Calculated properties

CoCl2 (bulk) (R-3m), etch reaction CoCl2(s) + 2 H2O(g) → Co(OH)2(g) + 2 HCl(g) | rev-vdW-DF2//r2SCAN+rVV10 (remark: only r2SCAN+rVV10 has a lab check's verdict) | overall reaction energy per atom removed 3.40 eV
bulk-phase Fe (Im-3m), etch reaction Fe(s) + 2 HCl(g) + CO(g) → FeCl2(CO)(g) + H2(g) | r2SCAN+rVV10 (remark: not checked against measurements) | overall reaction energy per atom removed -0.36 eV
LaCl3(10-10), reaction La* + 3 Cl* + NH3(g) → La vacancy + LaCl2(NH2)(g) + HCl(g) at a top La atom (originally bonded to 8 Cl), 1.96 nm² cell | rev-vdW-DF2//r2SCAN+rVV10 (remark: r2SCAN+rVV10 missed its lab check on which materials etch) | overall reaction energy per atom removed 5.80 eV
fluorinated monoclinic HfO2(-111), with 18.3 F per nm², reaction Hf* + 4 F* + 3 Hdmae(g) → Hf vacancy + HfF(dmae)3(g) + 3 HF(g) (dmae = 2-dimethylaminoethoxide) at a top Hf atom (originally bonded to 6 F; already out on the surface, 6.3 Å from its lattice site), in a rebuilt form of the surface, 1.31 nm² cell | RPBE//r2SCAN+rVV10 (remark: r2SCAN+rVV10 missed its lab check on which materials etch; the surface has many rebuilt forms, and lower ones may exist; the surface is metastable, as it has a lower form) | overall reaction energy per atom removed 2.52 eV
adsorbate-free Cu2O(111), reaction Cu* + CF3COOH(g) → Cu vacancy holding 1 H + Cu(CF3COO)(g) at a top Cu atom (originally bonded to 1 O), A = 1.24 nm² per surface cell | RPBE//r2SCAN+rVV10 (remark: r2SCAN+rVV10 missed its lab check on which materials etch; its electronic state is in doubt) | overall reaction energy per atom removed 1.45 eV
YF3(010) surface, reaction Y* + 3 F* + 3 HI(g) → Y vacancy + YI3(g) + 3 HF(g) at a top Y atom (originally bonded to 8 F), A = 1.66 nm² per surface cell | HSE06-D3(BJ)//r2SCAN+rVV10 (remark: r2SCAN+rVV10 missed its lab check on which materials etch) | overall reaction energy per atom removed 5.94 eV
bulk FeF3 (R-3c), etch reaction FeF3(s) + 2 HCl(g) → FeFCl2(g) + 2 HF(g) | ωB97M-V//r2SCAN+rVV10 (remark: only r2SCAN+rVV10 has a lab check's verdict) | overall reaction energy per atom removed 2.41 eV
a-SiO2, 1.4 free OH per square nanometre, reaction Si* + 4 CH3COOH(g) → Si vacancy holding 4 H + Si(CH3COO)4(g) at a top Si atom (originally bonded to 4 O), A = 1.45 nm² per surface cell | r2SCAN+rVV10 (remark: this method missed its lab check on which materials etch; a state may be metastable; another Si also takes a fifth neighbour, which the equation doesn't show; one patch of a glass that a learned potential made; the site is in a strained three-membered ring; the surface is metastable, as it has a lower form) | overall reaction energy per atom removed -1.83 eV
SnF4(001) surface, reaction Sn* + 4 F* + SiBr4(g) → Sn vacancy + SnF3Br(g) + SiFBr3(g) at a top Sn atom (originally bonded to 6 F), A = 1.65 nm² per surface cell | r2SCAN+rVV10 (remark: this method missed its lab check on which materials etch) | overall reaction energy per atom removed 3.40 eV
MnCl2(10-14) surface, reaction Mn* + 2 Cl* + Hacnac(g) → Mn vacancy + MnCl(acnac)(g) + HCl(g) (acnac = 4-iminopent-2-en-2-olate) at a top Mn atom (originally bonded to 5 Cl), A = 1.58 nm² per surface cell | rev-vdW-DF2//r2SCAN+rVV10 (remark: r2SCAN+rVV10 missed its lab check on which materials etch) | overall reaction energy per atom removed 2.30 eV
surface-fluorinated bixbyite In2O3(111) (F coverage: 3.4 atoms/nm²), reaction In* + 3 F* + 2 THF(g) → In vacancy + InF3(THF)2(g) at a top In atom (originally bonded to 3 O and 3 F), A = 1.78 nm² per surface cell | r2SCAN+rVV10 (remark: not checked against measurements) | overall reaction energy per atom removed 4.19 eV
adsorbate-free CaO(100), reaction Ca* + 2 Htfac(g) → Ca vacancy holding 2 H + Ca(tfac)2(g) (tfac = trifluoroacetylacetonate) at a top Ca atom (originally bonded to 5 O), A = 1.37 nm² per surface cell | rev-vdW-DF2//r2SCAN+rVV10 (remark: r2SCAN+rVV10 missed its lab check on which materials etch) | overall reaction energy per atom removed -0.64 eV
HfF4(100) with one added HfF4 unit, reaction Hf* + 4 F* + 3 CH3OH(g) → HfF(OCH3)3(g) + 3 HF(g) at the added Hf atom (originally bonded to 6 F), 1.52 nm² cell | HSE06-D3(BJ)//r2SCAN+rVV10 (remark: r2SCAN+rVV10 missed its lab check on which materials etch) | overall reaction energy per atom removed 2.87 eV
glassy ZrF4, reaction Zr* + 4 F* + 2 SiI4(g) → Zr vacancy + ZrF2I2(g) + 2 SiFI3(g) at a top Zr atom (originally bonded to 6 F), A = 1.39 nm² per surface cell | rev-vdW-DF2//r2SCAN+rVV10 (remark: r2SCAN+rVV10 missed its lab check on which materials etch; one site of one small amorphous model) | overall reaction energy per atom removed 2.11 eV
CuCl(110) surface, reaction Cu* + Cl* + N2H4(g) → Cu vacancy + CuCl(N2H4)(g) at a top Cu atom (originally bonded to 3 Cl), A = 1.60 nm² per surface cell | r2SCAN+rVV10 (remark: not checked against measurements; the whole slab distorted, so it may not be the real surface) | overall reaction energy per atom removed 0.97 eV
GaF3 (bulk) (R-3c), etch reaction GaF3(s) + 3 Hdmae(g) → Ga(dmae)3(g) + 3 HF(g) (dmae = 2-dimethylaminoethoxide) | ωB97M-V//r2SCAN+rVV10 (remark: only r2SCAN+rVV10 has a lab check's verdict) | overall reaction energy per atom removed 1.94 eV